Computed values

BaZnAl₃, slab cut parallel to the (100) plane, ≈13 Å thick, Zn → Mg substitution at the outermost Zn sites by r²SCAN → work function 3.56 eV
tetragonal ScCoBN (100) [P4/nmm, no. 129], slab thickness = 9.9 Å by DFT-LDA → work function 4.31 eV
V3PtN [C2/m], (110) surface, 10.6 Å film by r²SCAN → work function 3.81 eV
Ba4CuZn [P4/mmm], (101) surface, 11.5 Å film by HSE → work function 2.45 eV
ScRuIn, slab cut parallel to the (10-10) plane, slab thickness of about 11 Å, indexed in the ordered cell, In atoms nearest the surface replaced with Ge by r²SCAN → work function 4.24 eV
cubic Cr₂FeAl (110) [F-43m, no. 216], slab thickness = 6.0 Å by WC (remark: doubtful) → work function 4.67 eV
tetragonal BaZn₂Si₂ (100) [I4/mmm, no. 139], slab thickness = 8.9 Å by PBEsol+D3 (remark: doubtful) → work function 3.24 eV
orthorhombic LaAsS (010) [Pnma, no. 62], slab thickness = 3.9 Å by HSE (remark: doubtful) → work function 4.82 eV
hexagonal YbMgSn (10-10) [P-62m, no. 189], slab thickness = 13.0 Å by GGA-PBEsol → work function 3.20 eV
tetragonal Y₅Ir₄Ni (101) [P4/mmm, no. 123], slab thickness = 9.8 Å by GGA-PBEsol → work function 3.70 eV
orthorhombic LaRhGe₂ (001) [Cmcm, no. 63], slab thickness = 6.5 Å by HSE → work function 3.96 eV
Nb5SiAs2 [I4/mcm], (100) surface, 10.0 Å film by HSE → work function 4.14 eV